DFT results

## Ag2CdI4 in I-42m, (101) surface, 17.0 Å film
DFT-LDA results
electron affinity: 4.3 eV

## Zr2AuC in P6_3/mmc, #194, neutral carbon vacancy defect (Vac(C)), vs. pure elements, 32 atoms/cell
HSE06 hybrid DFT results
remark: doubtful: it includes the strain energy of another functional's geometry
defect formation energy: 2.4 eV

## NaAuC2 in P4/mmm, #123
HSE06 hybrid DFT results
volume: 19 Å³ per atom

## Sc4Te4Se(110) slab in C2/m, #12, 3.8 Å thin film
r2SCAN+SOC results
remark: doubtful: it includes the strain energy of another functional's geometry
surface energy: 0.6 J/m²

## Au4InGa2, film with its surfaces parallel to the (10-11) planes, film thickness ~11 Å, plane indexed on the ordered lattice, Si replacing the outermost Ga atoms
r2SCAN meta-GGA results
work function: 4.6 eV

## CuAlSeS in Cc, #9
DFT (PBEsol) results
mean electronic relative permittivity: 7.537
long-wavelength refractive index (mean over directions): 2.745

## chalcopyrite copper gallium sulfide, germanium substitutional on sulfur (Ge(S)), substituted fraction x = 1/16
DFT-LDA results
remark: doubtful: it includes the strain energy of another functional's geometry
substitution energy: 2.7 eV

## B2 CoGa, zirconium substitutional on cobalt (Zr(Co)), substituted fraction x = 1/16
PBEsol+DMFT results
largest lasting moment of a d shell in the paramagnet: 0.334 μB
largest instantaneous moment of a d shell: 1.399 μB

## In3Ga3As2Sb4 in P3m1, #156
r2SCAN meta-GGA results
lattice constant a: 4.364 Å
lattice constant c: 21.71 Å

## Y2PtSi(001) slab in P2_1/m, #11, 7.3 Å thin film
HSE06 hybrid DFT results
calculated band gap: 0.0 eV

## LiRuO3 in R-3c, (11-20) surface, 10.1 Å film
optPBE-vdW results
remark: doubtful: it includes the strain energy of another functional's geometry
surface energy: 1.3 J/m²

## TaMo(110) slab in Pmmm, #47, 11.7 Å thin film
BEEF-vdW results
density of states within about 0.2 eV of the Fermi level: 0.743 states/eV per atom